Calculated properties

Formula; Space group; System; Method; Remark; Result
In4Te3; R-3m; Pb substituting for In (next to 6 Te), 1 in 16; PBE+D3(BJ); -; N(E) within ~0.4 eV of EF 0.419 states/eV per atom
MgLiBi (110); #216; d_slab = 9.2 Å; BLYP; doubtful: the cells may differ in a second way, such as a distortion that only some of them made, so their differences needn't come from the stated change; IP 3.64 eV
TiTaTe4; #164; neutral vacant Te site (Va_Te) (next to 3 Ti), cell size N_atoms = 24; PBE+D3(BJ); -; N(E) within ~0.4 eV of EF 0.696 states/eV per atom
AlIn4GaSe6; -; sheet; HSE03; doubtful: it includes the strain energy of another functional's geometry; mixing energy relative to isostructural In5GaSe6 and Al5GaSe6 sheets -0.073 meV per atom
In2AlP3; Cc; (010) surface, 10.5 Å film; LDA; -; electron affinity 4.04 eV
CaZnCd2O4; #111; -; vdW-DF2; -; electron effective mass 0.22 m₀
monoclinic gallium(III) sulfide (010); #9; d_slab = 12.8 Å; HSE06@PBE; -; electron affinity 3.86 eV
YCuAs2; #129; neutral As self-interstitial (As_i), 32-atom supercell, elemental reference states; MACE-MPA-0 (machine-learned potential); -; formation energy E_f 2.59 eV
orthorhombic ruthenium diboride (100); -; d_slab = 14.2 Å; PBE; -; work function φ 5.04 eV
Hf3TaSe7Te; #156; Re dopant on a Ta site (Re_Ta), substituted fraction x = 1/4; rVV10; -; substitution energy 1.21 eV
WMoSe2Te2; #187; neutral W on the Mo site (W_Mo), 24-atom supercell, elemental reference states; rVV10; -; formation energy E_f 0.61 eV
NaNbS2; #194; Mg dopant on a Na site (Mg_Na), substituted fraction x = 1/8; PBE; -; substitution energy 1.20 eV